Calculated properties

Formula  Symmetry  Method  Volume [Å³ per atom]
InGaSSe  P63mc  HSE06+D3  26